Simulation summary

amorphous InGaZnO_x (In/Ga/Zn molar ratio 1/1/2), Zn atom (bonded to 4 O; to 5 O without the defect; 1.60 Å from the defect) at an O vacancy (charge 0; the missing O was bonded to 1 Ga and 2 Zn; nearest metals Ga at 1.5 Å, Zn at 1.6 Å, Zn at 1.7 Å, Zn at 3.2 Å and Ga at 3.3 Å); r²SCAN (remark: not checked against measurements; a learned potential made the glass; with the core hole its sign may differ); initial-state Zn 1s binding energy relative to the average for zinc in the defect-free film: 0.56 eV; Zn 1s BE shift (initial state only, same atom, defective minus pristine): 1.18 eV
amorphous InGaZnO4, Zn atom (bonded to 4 O; 2.89 Å from the defect) at an O vacancy holding one H (charge -1; as H on metal; the missing O was bonded to 1 Ga and 2 Zn; nearest metals Zn at 1.9 Å, Ga at 2.0 Å, Zn at 2.1 Å, Ga at 2.6 Å and Zn at 2.9 Å); r²SCAN (remark: not checked against measurements; a learned potential made the glass; metals trap two of the electrons, and in HSE06 such forms are almost never as stable as charge +1; includes a lasting rearrangement of the glass; without the cell's charged background, about 0.2 eV higher per unit of positive charge; with the core hole its sign may differ); initial-state Zn 1s binding energy relative to the average for zinc in the defect-free film: -0.35 eV; Zn 1s BE shift (initial state only, same atom, defective minus pristine): 0.04 eV
amorphous InGaZnO_x (In/Ga/Zn molar ratio 1/1/4), Zn atom (bonded to 4 O; 3.37 Å from the defect) at interstitial H (charge -1; as H on metal; nearest metals Zn at 1.6 Å, Zn at 2.0 Å, Zn at 2.5 Å, Zn at 2.7 Å and Zn at 3.1 Å); r²SCAN (remark: not checked against measurements; a learned potential made the glass; usually not the lowest form at this charge; without the cell's charged background, about 0.2 eV higher per unit of positive charge; with the core hole its sign may differ); initial-state Zn 1s binding energy relative to the average for zinc in the defect-free film: -0.42 eV; Zn 1s BE shift (initial state only, same atom, defective minus pristine): -0.24 eV
amorphous InGaZnO_x (In/Ga/Zn molar ratio 1/3/6), Zn atom (bonded to 4 O; 2.56 Å from the defect) at an O vacancy (charge 0; the missing O was bonded to 1 Ga and 2 Zn; nearest metals Ga at 1.5 Å, Zn at 1.6 Å, Zn at 2.6 Å, Ga at 2.9 Å and Zn at 3.7 Å); r²SCAN (remark: not checked against measurements; a learned potential made the glass; includes a lasting rearrangement of the glass; with the core hole its sign may differ); initial-state Zn 1s binding energy relative to the average for zinc in the defect-free film: 0.43 eV; Zn 1s BE shift (initial state only, same atom, defective minus pristine): 0.44 eV